Computed values

Formula, Space group, Case, Functional, Result
Mo2RhNi, Pmmn, biaxially strained by +2.25% in the (001) plane, r²SCAN, lattice constant a 4.451 Å; lattice constant b 5.428 Å; lattice constant c 4.677 Å; density 10.39 g/cm³; mean distance to the nearest neighbour 2.638 Å; shortest distance from Rh to its first shell of neighbours 2.670 Å
CaYPt2Ga, Imm2, -, HSE, bulk modulus 98 GPa